DFT results

SiF(OH) + O⁻ channel of DEA to gaseous SiOF(OH) by B2GP-PLYP-D3(BJ)//ωB97X-D3(BJ) (remark: not checked against measurements) -> 0 K thermochemical limit for the reaction 4.10 eV
spinel CuRh2S4 (space group Fd-3m), r2SCAN structure by PBEsol + Boltzmann transport with a constant mean free path (remark: not checked against measurements) -> transverse ordinary magnetoresistance Δρ/ρ0 (three-axis mean, B × mean free path = 100 T·nm) 2.1 %, transverse ordinary magnetoresistance Δρ/ρ0 (three-axis mean, B × mean free path = 1000 T·nm) 62 %, longitudinal Lorentz-force magnetoresistance Δρ/ρ0 (three-axis mean, B × mean free path = 100 T nm) 1.2 %, longitudinal Lorentz-force magnetoresistance Δρ/ρ0 (three-axis mean, B × mean free path = 1000 T nm) 24 %